Simulation summary

compound; symmetry; case; theory; result
CuGePS; R3m, No. 160; p-type carriers; HSE06+SOC; "Seebeck coefficient at 300 K (doping 1e+18 per cm³) 505 μV/K; Seebeck coefficient at 300 K (doping 1e+19 per cm³) 310 μV/K; Seebeck coefficient at 300 K (doping 1e+20 per cm³) 133 μV/K; Seebeck coefficient at 300 K (doping 1e+21 per cm³) 36 μV/K"
MoW2Se6; P3m1, No. 156; -; r2SCAN; "refractive indices for light polarised (across c) 3.803; refractive indices for light polarised (along c) 2.366"